Simulation summary

Formula & System & Functional & CN_eff(O) & d_mean(O), bond length [angstrom] \\
\hline
polar Pca2₁ phase of Hf0.5Zr0.5O2 with 3.12 cat.% Ba and compensating vacancies on 1.56% of O sites & -3% biaxial strain relative to the polar phase's (111) plane, lowest-energy orientation for this phase, one Zr16Hf15BaO63 SQS cell & r2SCAN+rVV10 & 3.3 & 2.115 \\
(La, V) co-doped monoclinic ZrO2 (P21/c) with 9.38% La and 9.38% V on the cation sites & zero external stress, random alloy modelled by one Zr26La3V3O64 SQS & r2SCAN+rVV10 & 2.9 & 2.088 \\
antipolar Pbca-Hf0.5Zr0.5O2 with 6.25% of the host cations replaced by calcium and 3.12% of the oxygen sites left vacant to compensate & +2% biaxial strain relative to the polar phase's (111) plane, lowest-energy orientation for this phase, one Hf15Zr15Ca2O62 SQS cell & r2SCAN+rVV10 & 3.4 & 2.150 \\
zinc-blende Zn0.67Mg0.33O doped with 4.17% Li on the cation sublattice and compensated by 2.08% vacancies on the O sublattice & zero external stress, random alloy modelled by one Zn30Mg16Li2O47 SQS & r2SCAN+rVV10 & 4.0 & 1.960 \\